crystal  system  method  remark  Wiberg bond order from Sc to hydroxide  lowest Wiberg bond order from Sc to water  highest Wiberg bond order from Sc to water
[Sc(OH)2(H2O)4]⁺(aq)  octahedral coordination, spin singlet  ωB97M-V/SMD//B3LYP-D4 with no outer waters  a structure keeps a stray imaginary mode  0.81  0.27  0.32